Calculated properties

With r²SCAN+rVV10, we obtain for a surface Hf atom (bonded to 6 O, and to F of the adsorbate; 0.9 Å below the adsorbate-free surface's top heavy atom; one of 2 alike) beside intact adsorbed octafluorocyclobutane on bare monoclinic HfO2(-111) (coverage 0.76 per nm²) a shortest Hf-O bond distance of 1.97 Å, a largest bonded Hf–O distance of 2.26 Å and a r(Hf_surf–F_ads) of 2.66 Å.